Calculated properties

Crystal, Space group, Case, Method, Remark, Result
"Be-doped layered hexagonal ZnO (8.33% of cation sites, layers held flat)", -, "on a wurtzite-phase (0001) template at -1% epitaxial strain, single quasirandom Zn44Be4O48 supercell", r²SCAN+rVV10, not checked against measurements, "energy difference from the wurtzite film, E − E_film(wurtzite) 292.7 meV per formula unit"
aqueous Si–N cleavage of the Si(NH2)(OH)2-NH2 cluster model of SiN_x with water as the reactant and H3PO4 as the promoter, -, "explicit solvation by 3 further H2O, 1 mol dm⁻³ etchant, by an associative mechanism", ωB97M-V/C-PCM//B3LYP-D4, this method missed its lab check; the change with temperature is unreliable; ωB97M-V's Si-N barriers are far below those from measured etch rates, log10 of the per-bond transition state theory rate in s⁻¹ at 160 °C in 1 M etchant 9.2
bixbyite In2O3, -, "nitrogen–molybdenum defect pair (N_O–Mo_In), charge +2, C1 symmetry, local vibrational mode: the 2nd highest of 4 found about its light atoms, mostly of atoms other than the defect's N", DFT (r2SCAN), "its lab check passed, but had no case like this", "harmonic frequency ω 669 cm⁻¹; ω_harm (¹⁶O→¹⁸O, one O at 2.64 Å from defect N) 657 cm⁻¹"
perovskite BaZrO3 supercell of 8 formula units with 1 Zr replaced by Y and another 1 by Ta, -, "lowest-energy config. found, stress = 0, SG P4/m, pseudocubic a ≤ b ≤ c", PBEsol on r²SCAN+rVV10 geometries, not checked against measurements, ⟨Z*_aa⟩ of O -2.91 e; ⟨Z*_bb⟩ of O -2.91 e; Born effective charge along c averaged over all O ions -2.93 e
monoclinic ZrO2, P21/c, "Cl on O's site next to Nb on Zr's site, charge +1, spin 1/2, on the O site with 3 Zr at a mean 2.09 Å, about C1 symmetry, nucleus: Zr with 7 O at 2.04 to 2.26 Å, 3.35 Å from the atom with the most spin", r²SCAN on HSE06 geometries, hardly checked against measurements for such a metal; the isotropic part is numerically unsure by about 3 MHz; the isotropic part lacks core polarization; in a test radical the isotropic part was over 25% off the all-electron value, ⁹¹Zr Fermi contact term A_iso -10.4 MHz
α-cristobalite SiO2(101) surface with 4.9 single silanol groups per nm², -, "band of the symmetric C-H stretch of CH3 bonded to Si (3 modes per cell) at the reacting site before the step O-SiMe3* + SiH2(NEt2)2 → O-SiH2(NEt2)* + SiMe3(NEt2) (earlier: SiMe3(NMe2) binds at O-H and loses NMe2 as HNMe2), 1.6 nm² surface cell", rev-vdW-DF2, not checked against measurements, absolute IR intensity A per cell (E-field perpendicular to the surface) 2.5 km/mol
gaseous BH2(OEt), -, name: ethoxyborane, G0W0@ωB97X-D3(BJ)//ωB97X-D3(BJ), not checked against measurements, "binding energy of the occupied level numbered 10 from the HOMO, degenerate sets counted once 21.2 eV; binding energy of the occupied level numbered 11 from the HOMO, degenerate sets counted once 24.7 eV; binding energy of the occupied level numbered 12 from the HOMO, degenerate sets counted once 32.0 eV"
Ge DB backed by three Ge atoms near the Ge(001)/GeO2 interface, -, "1.5 Å into the Ge from interface 2, total charge -1, reaction: Ge-H → H in one of that atom's back bonds", HISS, one path at one site in one model; not checked against measurements, backward barrier 0.28 eV